Calculated properties

Q: What does MACE-MPA-0 (machine-learned potential) give for monoclinic ZnInAl10 (space group C2/m, No. 12)?
A: The E_f is 0.07 eV per atom.